Calculated properties

gas-phase dissociative electron attachment e⁻ + NiF(dmamp) → NiF⁻ + dmamp, dmamp: 1-dimethylamino-2-methyl-2-propoxo by r2SCAN-D4//ωB97X-D3(BJ) (remark: not checked against measurements; a ground state's spin is unsure) => 0 K thermochemical threshold energy 3.04 eV
reaction Mo(CH2CHCH2)Cp(CO)2* → Mo(cyclo[CCHCHCHCH])(CH2CHCH2)(CO)2* + H* on Mo(110) precovered with 11.4 H per nm², periodic surface cell of 1.75 square nanometres by rev-vdW-DF2 => carbon-hydrogen distance in the activated complex (bond being broken) 1.55 Å, imaginary frequency of the transition state (magnitude, rigid slab) 749 1/cm, Bader charge on the adsorbate in the transition state (net) -2.70 e, ZPE(TS) − ZPE(reactant state) -0.17 eV
VCoB3 (Cmcm), r2SCAN structure, axes c < a < b by HSE06 hybrid DFT => ρ₀λ product along a (constant mean free path approximation) 11.1 ×10⁻¹⁶ Ω m², ρ₀λ product along b (constant mean free path approximation) 31.1 ×10⁻¹⁶ Ω m², ρλ along the c axis at constant λ 10.8 ×10⁻¹⁶ Ω m², constant-mean-free-path ρλ (harmonic mean over the three principal axes) 13.9 ×10⁻¹⁶ Ω m²
gaseous Zn(NHMe), name: (methylamido)zinc by PBE0-D3(BJ)//ωB97X-D3(BJ) (remark: not checked against measurements) => vertical IP 7.69 eV, vertical electron affinity EA_v 1.03 eV, AEA 1.18 eV, vertical detachment energy of the anion 1.36 eV
P42/nmc Hf0.5Zr0.5O2 containing 6.25 cation% Al, 6.25 cation% Y and compensating vacancies on 3.12% of O sites, fully relaxed, single Hf14Zr14Al2Y2O62 SQS by DFT-LDA (remark: not checked against measurements; the tetragonal cell is distorted, and is tetragonal only on average) => smallest pseudocubic lattice constant 5.043 Å, intermediate pseudo-cubic cell parameter 5.049 Å, longest pseudocubic lattice parameter 5.089 Å
gaseous ZnHPh⁺, doublet, cation of: hydrido(phenyl)zinc by ωB97X-D3(BJ) => q_Hirshfeld(Zn) 0.55 e, Hirshfeld charge q of the H atom bonded only to the central Zn -0.10 e, Hirshfeld charge on the phenyl ligand 0.55 e, Hirshfeld ρs(Zn) 0.06, Hirshfeld spin on the terminal H bound directly to the central Zn 0.01, Hirshfeld spin population on the phenyl ligand 0.93
clean (010) surface of orthorhombic NiSi (Pnma, b < a and b < c), reaction MoCl5 → MoCl4* + Cl*, supercell area 1.13 nm², p_gas = 10 Pa by transition-state theory on rev-vdW-DF2//r2SCAN+rVV10 (remark: this method missed its lab check on sticking probabilities; an upper limit; no saddle was found; the slab has a lower form) => log10 of the reactive uptake coefficient at 250 °C 0.0
gas-phase reaction ZnH(iBu) → ZnH2 + Me2C=CH2 by ωB97M(2)//PBE0-D3(BJ) (remark: not checked against measurements) => reaction enthalpy at 298 K 93.7 kJ/mol
substitutional nitrogen impurity (N_O) in amorphous In-Ga-Zn-O of composition In:Ga:Zn = 3:2:1, O site coordinated by one Ga (1.88 Å), one Zn (1.98 Å) and two In (2.36, 2.58 Å) in the pristine host by HISS (remark: a learned potential made the glass; not checked against measurements, and a related check on crystals missed; one site in one model) => reaction energy for filling the oxygen vacancy with ½N2 (charge state 0 → -1, Fermi level at the CBM, negative if favorable) -1.43 eV, reaction energy for filling the oxygen vacancy with ½N2 (charge state +2 → -1, Fermi level at the CBM, negative if favorable) -2.01 eV
gas-phase ligand-exchange reaction B(CH3)3 + Zn(C2H5)2 → B(CH2CH3)(CH3)2 + Zn(C2H5)(CH3) by transition-state theory with Eckart tunneling on PW6B95-D3(BJ)//ωB97X-D3(BJ) (remark: not checked against measurements) => base-10 logarithm of the limiting high-pressure rate constant k∞ in cm³ molecule⁻¹ s⁻¹ at 100 °C -18.7, base-10 logarithm of the limiting high-pressure rate constant k∞ in cm³ molecule⁻¹ s⁻¹ at 200 °C -18.1, base-10 logarithm of the limiting high-pressure rate constant k∞ in cm³ molecule⁻¹ s⁻¹ at 300 °C -17.7, base-10 logarithm of the limiting high-pressure rate constant k∞ in cm³ molecule⁻¹ s⁻¹ at 400 °C -17.3
bare Cu(111), one impact of a neutral 5 eV Cl atom, incident along the normal, aimed at a point 0.1 Å from the highest Cu atom, on a line that passes 0.10 Å from Cu at the top and 1.36 Å from Cu 2.1 Å below the top, slab at 0 K, at the moment of the greatest force on the projectile by RPBE on r2SCAN geometries (remark: not checked against measurements; one trajectory, not a mean) => potential energy V (zero for the slab at rest with the projectile far away) 3.48 eV
stack of α-In2Se3-type Ga2Se3 (fourfold side down), α-In2Se3-type Ga2Se3 (fourfold side up) and α-In2Se3-type Ga2Se3 (fourfold side up) (bottom to top) in AbBcA BaCcB CbAaC stacking, stacking written from the bottom layer up, anion sites capitalized by optB86b-vdW (remark: not checked against measurements; rough, as the gap is nearly or fully closed) => difference in mean electrostatic potential at the atomic sites (layer 2 minus layer 1, counted from the bottom) -1.8 mV, difference in mean electrostatic potential at the atomic sites (layer 3 minus layer 2, counted from the bottom) 894.9 mV